TASK run on W on Ga's site near the interface of amorphous HfO2 on amorphous InGa3Zn2O8, 1.5 Å into the amorphous InGa3Zn2O8 from interface 1 (remark: one site in one model; shallow levels aren't counted; includes a wider rearrangement of the stack) finished: equilibrium charge state for E_F = E_VBM of a-InGa3Zn2O8 = 3 e, q at E_F = E_CBM of amorphous InGa3Zn2O8 = 2 e